Simulation summary

compound & space group & method & density [g/cm³] & energy above competing phases [meV/atom] & cohesive energy [eV/atom] \\
\hline
ordered AgGaTe₀.₅S₁.₅ & #5 & r²SCAN & 5.10 & 25 & 3.35 \\